| compound | symmetry | method | separation of the two highest valence bands in the VBM spin channel [eV] |
|---|---|---|---|
| AmNpRa2O6 | Fm-3m, no. 225 | r2SCAN | 0.22 |
| RuCa2Li3O6 | C2/m, no. 12 | r2SCAN | 0.04 |
| HfCuF6 | C2/m, no. 12 | r2SCAN | 0.85 |
| HgMnSe4C4N4 | I-4, no. 82 | r2SCAN | 0.03 |